{"compound": "Sn2SeTe", "space_group": "Pmmn", "system": "on the lattice of Pb2SeTe", "method": "r2SCAN", "N(E) within ~0.2 eV of EF [states/eV per atom]": 0.063}
{"compound": "YScC", "space_group": "P2/m, no. 10", "system": "uniaxial ε_[010] = +2.4%, ε⊥ = 0", "method": "MVS", "N(E) within ~0.2 eV of EF [states/eV per atom]": 0.607}